{"compound": "a-SiO2 (4.1 OH/nm²)", "system": "tricarbonyl(trimethylenemethane)ruthenium adsorbed on a full inhibitor layer of 2,2,6,6-tetramethyl-3,5-heptanedione (enol) (bound by Hthd + OH* → C11H19O2* + H2O; 1.4 per nm²), simulation cell cross-section 1.45 nm²", "method": "transition-state theory on ωB97M-V//r2SCAN+rVV10", "remark": "not checked against measurements; one patch of a glass that a learned potential made; the reference layer relaxed to a lower form; the slab has a lower form; with estimated vibrations", "log10 of the rate constant of molecular desorption in s⁻¹ (150 °C)": 11.8, "log10 of the rate constant of molecular desorption in s⁻¹ (250 °C)": 12.9}
{"compound": "clean molybdenum (110) surface", "system": "bis(ethylcyclopentadienyl)ruthenium adsorbed on a full inhibitor layer of butanal (bound by butanal → C4H7O* + ½ H2; 5.9 per nm²), simulation cell cross-section 1.54 nm²", "method": "transition-state theory on optB88-vdW//r2SCAN+rVV10", "remark": "not checked against measurements; with estimated vibrations", "log10 of the rate constant of molecular desorption in s⁻¹ (150 °C)": 10.3, "log10 of the rate constant of molecular desorption in s⁻¹ (250 °C)": 11.8, "log10 of the rate constant of molecular desorption in s⁻¹ (350 °C)": 12.9}
{"compound": "clean tungsten (110) surface", "system": "bis(ethylbenzene)molybdenum adsorbed on a full inhibitor layer of acetic acid (bound by AcOH → C2H3O2* + ½ H2; 7.4 per nm²), simulation cell cross-section 1.48 nm²", "method": "transition-state theory on rev-vdW-DF2//r2SCAN+rVV10", "remark": "not checked against measurements; with estimated vibrations", "log10 of the rate constant of molecular desorption in s⁻¹ (150 °C)": 12.3}
{"compound": "bare Cu(111)", "system": "bis(ethylcyclopentadienyl)ruthenium adsorbed on a full inhibitor layer of pyridine (bound by pyridine → C5H4N* + ½ H2; 4.7 per nm²), 1.48 nm² cell", "method": "transition-state theory on optB88-vdW//r2SCAN+rVV10", "remark": "not checked against measurements; with estimated vibrations", "log10 of the rate constant of molecular desorption in s⁻¹ (150 °C)": 10.6, "log10 of the rate constant of molecular desorption in s⁻¹ (250 °C)": 12.1, "log10 of the rate constant of molecular desorption in s⁻¹ (350 °C)": 13.0}